r2SCAN+rVV10 predicts that a (100)-oriented tetragonal NaAlI₄ surface (I-4) (7.1 Å thick layer) (remark: doubtful: it includes the strain energy of another functional's geometry) has a γ_surf of 0.07 J/m². MS-B86bl predicts that a (10-10)-oriented hexagonal RhAl₆Ge₂ surface (P-62m) (5.8 Å thick layer) (remark: doubtful: it includes the strain energy of another functional's geometry) has a γ_surf of 0.85 J/m². HISS predicts that a (100)-oriented orthorhombic CdZnO₂ surface (Pna2₁) (11.8 Å thick layer) (remark: doubtful: it includes the strain energy of another functional's geometry) has a γ_surf of 0.92 J/m². r2SCAN+rVV10 gives a (001)-oriented monoclinic LaTaO₄ surface (11.5 Å thick layer) (remark: doubtful: it includes the strain energy of another functional's geometry) a γ_surf of 1.20 J/m². hybrid DFT (HSE06) predicts that a (11-20)-oriented rhombohedral MgSnF₆ surface (R-3) (8.0 Å thick layer) has a γ_surf of 0.73 J/m². DFT (LDA) gives the (001) surface of La2Ni3Si2 (C2/m) (11.9 Å film) (remark: doubtful: it includes the strain energy of another functional's geometry) a γ_surf of 1.66 J/m². hybrid DFT (HSE06) predicts that a (100)-oriented tetragonal CaMg₅La₂ surface (I4/mmm) (12.4 Å thick layer) (remark: doubtful: it includes the strain energy of another functional's geometry) has a γ_surf of 0.72 J/m². hybrid DFT (HSE06) gives a (10-10)-oriented rhombohedral CaCu₂Si surface (R-3m) (3.5 Å thick layer) (remark: doubtful: it includes the strain energy of another functional's geometry) a γ_surf of 1.19 J/m². HSEsol predicts that a (11-20)-oriented trigonal La₆RhCo₂ surface (P-31m) (13.9 Å thick layer) (remark: doubtful: it includes the strain energy of another functional's geometry) has a γ_surf of 0.92 J/m². hybrid DFT (HSE06) predicts that a (110)-oriented tetragonal Mo₅Pt₄ surface (I4/mmm) (17.7 Å thick layer) (remark: doubtful: it includes the strain energy of another functional's geometry) has a γ_surf of 2.25 J/m². PET-OMat-S (machine-learned potential) predicts that a (100)-oriented tetragonal DyNi₂Ge₂ surface (I4/mmm) (8.1 Å thick layer) has a γ_surf of 1.36 J/m². BLYP+SOC gives a (100)-oriented orthorhombic CsNa₂H₃ surface (Immm) (8.2 Å thick layer) (remark: doubtful: it includes the strain energy of another functional's geometry) a γ_surf of 0.19 J/m².